Computed values

AlN, Sn dopant on an Al site, direction-averaged, q = +1, n_def = 1e20 cm⁻³, carrier-phonon scattering not included / HSE06 (partly with r2SCAN force constants) + T-matrix and Boltzmann transport (remark: the same calculation in r2SCAN missed its lab check on dopants that give free carriers) / lattice thermal conductivity at 300 K with defect scattering from the mass difference only: 141 W m-1 K-1